compound	space group	case	method	result
NbCd2Ag	P4/mmm	-	DFT-PBEsol	(ρλ)_avg over directions 10.79 10⁻¹⁶ Ω m²; basal-plane ρλ 8.955 10⁻¹⁶ Ω m²; ρ<sub>0λ</sub> along c 18.30 10⁻¹⁶ Ω m²; ν<sub>VRH</sub> 0.364; v<sub>L</sub> (polycrystal) 4.125 km/s; aggregate shear-wave velocity V<sub>S</sub> 1.909 km/s
Ag1 Al1 Zr2	P4/mmm, tetragonal	-	DFT-PBEsol	(ρλ)_avg over directions 10.89 10⁻¹⁶ Ω m²; basal-plane ρλ 8.762 10⁻¹⁶ Ω m²; ρ<sub>0λ</sub> along c 21.17 10⁻¹⁶ Ω m²; ν<sub>VRH</sub> 0.307; v<sub>L</sub> (polycrystal) 5.084 km/s; aggregate shear-wave velocity V<sub>S</sub> 2.683 km/s
Ge1 Ir1 Mo1 Si1	P4mm, tetragonal	-	DFT-PBEsol	(ρλ)_avg over directions 7.918 10⁻¹⁶ Ω m²; basal-plane ρλ 7.596 10⁻¹⁶ Ω m²; ρ<sub>0λ</sub> along c 8.650 10⁻¹⁶ Ω m²; ν<sub>VRH</sub> 0.398; v<sub>L</sub> (polycrystal) 5.118 km/s; aggregate shear-wave velocity V<sub>S</sub> 2.108 km/s
Ba2 Cu1 Ir1	R3m, rhombohedral	-	DFT-PBEsol	(ρλ)_avg over directions 49.80 10⁻¹⁶ Ω m²; basal-plane ρλ 72.86 10⁻¹⁶ Ω m²; ρ<sub>0λ</sub> along c 30.50 10⁻¹⁶ Ω m²; ν<sub>VRH</sub> 0.342
Al1 C2 W1	P3m1, trigonal	-	DFT-PBEsol	(ρλ)_avg over directions 15.30 10⁻¹⁶ Ω m²; basal-plane ρλ 17.34 10⁻¹⁶ Ω m²; ρ<sub>0λ</sub> along c 12.38 10⁻¹⁶ Ω m²; ν<sub>VRH</sub> 0.362; v<sub>L</sub> (polycrystal) 5.862 km/s; aggregate shear-wave velocity V<sub>S</sub> 2.729 km/s
Au1 C1 Nb2	R3m, rhombohedral	-	DFT-PBEsol	(ρλ)_avg over directions 9.713 10⁻¹⁶ Ω m²; basal-plane ρλ 8.813 10⁻¹⁶ Ω m²; ρ<sub>0λ</sub> along c 12.20 10⁻¹⁶ Ω m²; ν<sub>VRH</sub> 0.348; v<sub>L</sub> (polycrystal) 5.211 km/s; aggregate shear-wave velocity V<sub>S</sub> 2.517 km/s
Cu1 Ni1 Pd1 Si1	I-4m2, tetragonal	lattice fixed to that of PdNiCuGa	DFT-PBEsol	(ρλ)_avg over directions 8.332 10⁻¹⁶ Ω m²; basal-plane ρλ 10.01 10⁻¹⁶ Ω m²; ρ<sub>0λ</sub> along c 6.241 10⁻¹⁶ Ω m²
C1 O1 Zr2	R-3m, rhombohedral	-	DFT-PBEsol	(ρλ)_avg over directions 11.45 10⁻¹⁶ Ω m²; basal-plane ρλ 9.056 10⁻¹⁶ Ω m²; ρ<sub>0λ</sub> along c 24.33 10⁻¹⁶ Ω m²; ν<sub>VRH</sub> 0.263; v<sub>L</sub> (polycrystal) 7.304 km/s; aggregate shear-wave velocity V<sub>S</sub> 4.144 km/s
Lu2GaTe	R-3m	-	DFT-PBEsol	(ρλ)_avg over directions 22.22 10⁻¹⁶ Ω m²; basal-plane ρλ 17.34 10⁻¹⁶ Ω m²; ρ<sub>0λ</sub> along c 50.82 10⁻¹⁶ Ω m²; ν<sub>VRH</sub> 0.292; v<sub>L</sub> (polycrystal) 3.453 km/s; aggregate shear-wave velocity V<sub>S</sub> 1.872 km/s
Ag2 Au1 Sn1	P4/mmm, tetragonal	-	DFT-PBEsol	(ρλ)_avg over directions 9.526 10⁻¹⁶ Ω m²; basal-plane ρλ 9.378 10⁻¹⁶ Ω m²; ρ<sub>0λ</sub> along c 9.836 10⁻¹⁶ Ω m²; ν<sub>VRH</sub> 0.402; v<sub>L</sub> (polycrystal) 3.424 km/s; aggregate shear-wave velocity V<sub>S</sub> 1.385 km/s
Au1 Ir2	I4/mmm, tetragonal	-	DFT-PBEsol	(ρλ)_avg over directions 6.593 10⁻¹⁶ Ω m²; basal-plane ρλ 6.439 10⁻¹⁶ Ω m²; ρ<sub>0λ</sub> along c 6.923 10⁻¹⁶ Ω m²; ν<sub>VRH</sub> 0.330; v<sub>L</sub> (polycrystal) 4.411 km/s; aggregate shear-wave velocity V<sub>S</sub> 2.224 km/s
V1 W2	P-3m1, trigonal	-	DFT-PBEsol	(ρλ)_avg over directions 8.338 10⁻¹⁶ Ω m²; basal-plane ρλ 8.692 10⁻¹⁶ Ω m²; ρ<sub>0λ</sub> along c 7.709 10⁻¹⁶ Ω m²; ν<sub>VRH</sub> 0.318; v<sub>L</sub> (polycrystal) 5.292 km/s; aggregate shear-wave velocity V<sub>S</sub> 2.735 km/s
Cu1 Mg1 Sc1 Sn1	F-43m, cubic	-	SOGGA11	(ρλ)_avg over directions 22.49 10⁻¹⁶ Ω m²; ν<sub>VRH</sub> 0.335; v<sub>L</sub> (polycrystal) 4.266 km/s; aggregate shear-wave velocity V<sub>S</sub> 2.123 km/s; elastic-constant Debye temperature T<sub>D</sub> 258.8 K
Al2 Cu1 Nb1	P4/mmm, tetragonal	-	DFT-PBEsol	(ρλ)_avg over directions 16.47 10⁻¹⁶ Ω m²; basal-plane ρλ 17.26 10⁻¹⁶ Ω m²; ρ<sub>0λ</sub> along c 15.07 10⁻¹⁶ Ω m²; ν<sub>VRH</sub> 0.242; v<sub>L</sub> (polycrystal) 6.715 km/s; aggregate shear-wave velocity V<sub>S</sub> 3.918 km/s
N2 Ta1 Y1	R-3m, rhombohedral	-	DFT-PBEsol	(ρλ)_avg over directions 9.983 10⁻¹⁶ Ω m²; basal-plane ρλ 8.814 10⁻¹⁶ Ω m²; ρ<sub>0λ</sub> along c 13.59 10⁻¹⁶ Ω m²; ν<sub>VRH</sub> 0.254; v<sub>L</sub> (polycrystal) 6.647 km/s; aggregate shear-wave velocity V<sub>S</sub> 3.815 km/s
Ga1 N1 Sr2 Ti1	P4/mmm, tetragonal	-	DFT (r2SCAN)	(ρλ)_avg over directions 33.67 10⁻¹⁶ Ω m²; basal-plane ρλ 53.85 10⁻¹⁶ Ω m²; ρ<sub>0λ</sub> along c 19.24 10⁻¹⁶ Ω m²
Ga1 Ti1 Zn1	P-6m2, hexagonal	-	DFT-PBEsol	(ρλ)_avg over directions 18.92 10⁻¹⁶ Ω m²; basal-plane ρλ 43.09 10⁻¹⁶ Ω m²; ρ<sub>0λ</sub> along c 8.916 10⁻¹⁶ Ω m²; ν<sub>VRH</sub> 0.218; v<sub>L</sub> (polycrystal) 5.925 km/s; aggregate shear-wave velocity V<sub>S</sub> 3.557 km/s
Cu1 Hf1 Pd1	I4mm, tetragonal	-	DFT-PBEsol	(ρλ)_avg over directions 14.50 10⁻¹⁶ Ω m²; basal-plane ρλ 13.26 10⁻¹⁶ Ω m²; ρ<sub>0λ</sub> along c 17.84 10⁻¹⁶ Ω m²; ν<sub>VRH</sub> 0.335
La1 Ni1 Pt1 Si1	R3m, rhombohedral	-	DFT-PBEsol	(ρλ)_avg over directions 12.72 10⁻¹⁶ Ω m²; basal-plane ρλ 9.998 10⁻¹⁶ Ω m²; ρ<sub>0λ</sub> along c 27.93 10⁻¹⁶ Ω m²; ν<sub>VRH</sub> 0.375; v<sub>L</sub> (polycrystal) 4.083 km/s; aggregate shear-wave velocity V<sub>S</sub> 1.824 km/s
Ni1 Sb2 Zn1	P-3m1, trigonal	-	DFT-PBEsol	(ρλ)_avg over directions 14.26 10⁻¹⁶ Ω m²; basal-plane ρλ 13.35 10⁻¹⁶ Ω m²; ρ<sub>0λ</sub> along c 16.50 10⁻¹⁶ Ω m²; ν<sub>VRH</sub> 0.307; v<sub>L</sub> (polycrystal) 4.248 km/s; aggregate shear-wave velocity V<sub>S</sub> 2.243 km/s
Au1 Ni2 Sn1	P4/mmm, tetragonal	-	DFT-PBEsol	(ρλ)_avg over directions 11.73 10⁻¹⁶ Ω m²; basal-plane ρλ 10.24 10⁻¹⁶ Ω m²; ρ<sub>0λ</sub> along c 16.52 10⁻¹⁶ Ω m²; ν<sub>VRH</sub> 0.372; v<sub>L</sub> (polycrystal) 4.341 km/s; aggregate shear-wave velocity V<sub>S</sub> 1.963 km/s
Ge1 Ni2 Ru2 Si1	P4mm, tetragonal	lattice fixed to that of Pt<sub>2</sub>Ni<sub>2</sub>GeSi	DFT (r2SCAN)	(ρλ)_avg over directions 20.22 10⁻¹⁶ Ω m²; basal-plane ρλ 19.88 10⁻¹⁶ Ω m²; ρ<sub>0λ</sub> along c 20.94 10⁻¹⁶ Ω m²
TiZrAg	I4mm	-	DFT-PBEsol	(ρλ)_avg over directions 15.92 10⁻¹⁶ Ω m²; basal-plane ρλ 17.90 10⁻¹⁶ Ω m²; ρ<sub>0λ</sub> along c 13.04 10⁻¹⁶ Ω m²; ν<sub>VRH</sub> 0.329; v<sub>L</sub> (polycrystal) 4.923 km/s; aggregate shear-wave velocity V<sub>S</sub> 2.485 km/s
AlLa2Y	P4mm	-	DFT-PBEsol	(ρλ)_avg over directions 15.83 10⁻¹⁶ Ω m²; basal-plane ρλ 13.13 10⁻¹⁶ Ω m²; ρ<sub>0λ</sub> along c 26.88 10⁻¹⁶ Ω m²; ν<sub>VRH</sub> 0.250; v<sub>L</sub> (polycrystal) 3.415 km/s; aggregate shear-wave velocity V<sub>S</sub> 1.972 km/s
Ga1 W1 Zn2	P4/mmm, tetragonal	-	DFT-PBEsol	(ρλ)_avg over directions 10.89 10⁻¹⁶ Ω m²; basal-plane ρλ 9.865 10⁻¹⁶ Ω m²; ρ<sub>0λ</sub> along c 13.74 10⁻¹⁶ Ω m²; ν<sub>VRH</sub> 0.347
Cu2 La2 P1 Sb1	P-6m2, hexagonal	-	DFT-PBEsol	(ρλ)_avg over directions 16.16 10⁻¹⁶ Ω m²; basal-plane ρλ 12.92 10⁻¹⁶ Ω m²; ρ<sub>0λ</sub> along c 32.42 10⁻¹⁶ Ω m²; ν<sub>VRH</sub> 0.263; v<sub>L</sub> (polycrystal) 4.776 km/s; aggregate shear-wave velocity V<sub>S</sub> 2.709 km/s
ScCuAg2	P4mm	-	DFT-PBEsol	(ρλ)_avg over directions 11.92 10⁻¹⁶ Ω m²; basal-plane ρλ 14.35 10⁻¹⁶ Ω m²; ρ<sub>0λ</sub> along c 8.898 10⁻¹⁶ Ω m²; ν<sub>VRH</sub> 0.352
Sc1 Sr2	R-3m, rhombohedral	-	DFT-PBEsol	(ρλ)_avg over directions 19.76 10⁻¹⁶ Ω m²; basal-plane ρλ 19.98 10⁻¹⁶ Ω m²; ρ<sub>0λ</sub> along c 19.34 10⁻¹⁶ Ω m²; ν<sub>VRH</sub> 0.318; v<sub>L</sub> (polycrystal) 3.012 km/s; aggregate shear-wave velocity V<sub>S</sub> 1.556 km/s
Co1 Ni1 Sn2	P-3m1, trigonal	-	DFT-PBEsol	(ρλ)_avg over directions 8.690 10⁻¹⁶ Ω m²; basal-plane ρλ 7.284 10⁻¹⁶ Ω m²; ρ<sub>0λ</sub> along c 14.16 10⁻¹⁶ Ω m²; ν<sub>VRH</sub> 0.320; v<sub>L</sub> (polycrystal) 4.832 km/s; aggregate shear-wave velocity V<sub>S</sub> 2.485 km/s
Li1 Sn2 Y1	I4/mmm, tetragonal	-	DFT-PBEsol	(ρλ)_avg over directions 19.84 10⁻¹⁶ Ω m²; basal-plane ρλ 18.85 10⁻¹⁶ Ω m²; ρ<sub>0λ</sub> along c 22.16 10⁻¹⁶ Ω m²; ν<sub>VRH</sub> 0.315; v<sub>L</sub> (polycrystal) 3.826 km/s; aggregate shear-wave velocity V<sub>S</sub> 1.989 km/s
Hf1 N1 S1 Ti1	R3m, rhombohedral	-	DFT-PBEsol	(ρλ)_avg over directions 9.196 10⁻¹⁶ Ω m²; basal-plane ρλ 9.966 10⁻¹⁶ Ω m²; ρ<sub>0λ</sub> along c 7.965 10⁻¹⁶ Ω m²; ν<sub>VRH</sub> 0.240; v<sub>L</sub> (polycrystal) 6.441 km/s; aggregate shear-wave velocity V<sub>S</sub> 3.768 km/s
RuIrGeSi	P4mm	-	DFT-PBEsol	(ρλ)_avg over directions 10.07 10⁻¹⁶ Ω m²; basal-plane ρλ 10.16 10⁻¹⁶ Ω m²; ρ<sub>0λ</sub> along c 9.883 10⁻¹⁶ Ω m²; ν<sub>VRH</sub> 0.381; v<sub>L</sub> (polycrystal) 5.158 km/s; aggregate shear-wave velocity V<sub>S</sub> 2.265 km/s